Calculated properties

Formula & Space group & System & Method & Cell volume per atom [Å³ per atom] \\
\hline
scandium silver silicide (Sc3Ag2Si4) & C2/m & - & PBEsol & 17.1 \\
strontium calcium magnesium sulfide (SrCa4MgS6) & C2/m & - & PBEsol & 22.3 \\
Al2TeO6 & P-31m & - & PET-OMAD-S (machine-learned potential) & 9.6 \\
Hf2VNi3 intermetallic & R-3m & - & r2SCAN & 14.2 \\
Sc2CoNiZn2 intermetallic & C2/m & - & PET-OMat-S (machine-learned potential) & 15.1 \\
ordered Si0.25Ge0.75 & P-4m2 & - & PBEsol & 22.0 \\
Sb4Ta2O11 & P-1 & +3% biaxial strain in the (001) plane & PBEsol & 14.9 \\
TiCo2Al5 intermetallic & I4/mmm & - & vdW-DF-cx & 13.6 \\